formula & space group & theory & L* value & CIELAB a* & b* & CIELAB chroma \\
\hline
monoclinic Sn$_{3}$Ag$_{8}$ & C2/m & r2SCAN meta-GGA & 87 & 1 & 4 & 4 \\
hexagonal V$_{4}$GeC$_{2}$S & P$\bar{6}$m2 & r2SCAN meta-GGA & 76 & 3 & 4 & 5 \\
orthorhombic SnAg$_{5}$Y$_{6}$ & Immm & r2SCAN meta-GGA & 71 & 0.00 & 8 & 8 \\
monoclinic In$_{2}$Pd$_{2}$La & P2$_{1}$/m & r2SCAN meta-GGA & 79 & -2 & 17 & 17 \\
La8SiSe4S3 & R-3m & r2SCAN+rVV10 & 53 & 2 & 2 & 2 \\
C15b Ni$_{4}$MgY & - & r2SCAN meta-GGA & 81 & 2 & 11 & 11 \\
tetragonal AlNi$_{9}$Ti$_{2}$ & P4/mmm & r2SCAN meta-GGA & 84 & 1 & 0.00 & 2 \\
In2SnBi & Pmmn & r2SCAN+rVV10 & 92 & 0.00 & -2 & 2 \\
tetragonal Ga$_{12}$PdY$_{3}$ & P4/mmm & r2SCAN meta-GGA & 86 & 0.00 & 0.00 & 0.00 \\
Hf6RuIr5 & P2/m & r2SCAN meta-GGA & 76 & 1 & 6 & 6 \\
orthorhombic Cu$_{2}$PSe$_{3}$ & Imm2 & r2SCAN meta-GGA & 65 & 3 & 2 & 4 \\
orthorhombic In$_{2}$Pd$_{3}$Ba & Cmcm & r2SCAN meta-GGA & 80 & 0.00 & 7 & 7 \\
trigonal Ga$_{2}$Au$_{2}$ScSr & P$\bar{3}$m1 & r2SCAN meta-GGA & 76 & -2 & 5 & 6 \\
tetragonal Zn$_{4}$ZrSc$_{3}$ & P4/mmm & r2SCAN meta-GGA & 77 & 0.00 & 3 & 3 \\
trigonal La$_{2}$CaN & P$\bar{3}$m1 & r2SCAN+rVV10 & 76 & 0.00 & 19 & 19 \\
orthorhombic GaAuCu$_{2}$ & Pmmn & r2SCAN meta-GGA & 82 & 8 & 8 & 11 \\